First-principles data

MgHf2Pt4Zn (#166), (10-10) facet, 5.2 Å film
functional: HISS
remark: doubtful: it includes the strain energy of another functional's geometry
surface energy σ: 1.45 J m-2

RhCo (#164), (11-20) facet, 7.8 Å film
functional: DFT-PBEsol
surface energy σ: 2.64 J m-2